## OH-terminated amorphous HfO<sub>2</sub> (6.7 OH nm⁻²), surface Hf atom (bonded to 6 O, and to N of the adsorbate; 3.3 Å below the adsorbate-free surface's top heavy atom) beside intact adsorbed NF3, coverage 0.84 per nm²
r2SCAN ΔSCF on r2SCAN+rVV10 geometries results
remark: its lab check passed, but had no case like this; one small patch, and a learned potential made the glass; its calibration, in a metal, may not carry over; less sure for a transition metal in a compound
core-level Hf 4f7/2 binding energy (from the vacuum level of the adsorbate-free surface, calibrated to one measured line): 20.80 eV

## NH<sub>2</sub>-terminated α-cristobalite SiO<sub>2</sub>(101) (4.9 NH<sub>2</sub>/nm²), Hf atom (in C9H24HfN3; bonded to 3 N, and to 2 N of the surface) of the adsorbed product of the step N-H* + Hf(NEtMe)4 → N-Hf(NEtMe)3* + HNEtMe, coverage 0.61 per nm²
PBEsol ΔSCF on r2SCAN+rVV10 geometries results
remark: its lab check passed, but had no case like this; one of several forms of this termination; the surface is metastable, as it has a lower form; its calibration, in a metal, may not carry over; the product may have lower forms; less sure for a transition metal in a compound
core-level Hf 4f7/2 binding energy (from the vacuum level of the adsorbate-free surface, calibrated to one measured line): 19.32 eV

## Ir(111) surface with a 1/4 ML (2×2) oxygen overlayer in fcc hollow sites, Hf atom (bonded to 4 Cl, and to O of the surface) of intact adsorbed HfCl4, coverage 0.98 per nm²
r2SCAN ΔSCF on r2SCAN+rVV10 geometries results
remark: its lab check passed, but had no case like this; its calibration, in a metal, may not carry over; less sure for a transition metal in a compound
core-level Hf 4f7/2 binding energy (from the Fermi level, calibrated to one measured line): 16.19 eV